DFT results

r2SCAN+rVV10 predicts that a sodium-for-barium substitution (6-fold site) in palmierite-type Ba3V2O8 (1 in 6) has a substitution energy of 6.44 eV.
r2SCAN+D3(BJ)-ATM predicts that Hf substituting for Mg in MgLa2GeO6 [R-3] (1 in 4) has a substitution energy of 3.14 eV.
HSE gives a nickel-for-gold substitution (next to 4 Au and 8 Pd) in TiPd4Au3 [C2/m, #12] (1 in 12) (remark: doubtful: it includes the strain energy of another functional's geometry) a substitution energy of 0.92 eV.
vdW-DF2 gives an aluminum-for-silicon substitution in Ag3SiTe4 [I-42m, #121] (1 in 5) (remark: doubtful: it includes the strain energy of another functional's geometry) a substitution energy of -1.23 eV.
LDA predicts that an indium-for-magnesium substitution in Ca2MgZn4Ge3 [P-4m2, #115] (1 in 4) (remark: doubtful: it includes the strain energy of another functional's geometry) has a substitution energy of 0.27 eV.
r²SCAN predicts that a nickel-for-silicon substitution in α-FeSi2 (1 in 16) has a substitution energy of 0.29 eV.
MS0 predicts that a calcium-for-strontium substitution in Sr3Ni4Sb4 [I-42m, #121] (1 in 9) (remark: doubtful: it includes the strain energy of another functional's geometry) has a substitution energy of -0.04 eV.
r2SCAN+rVV10 gives Ag substituting for Cu in Pt2CuAl [P4/mmm] (1 in 8) a substitution energy of 0.90 eV.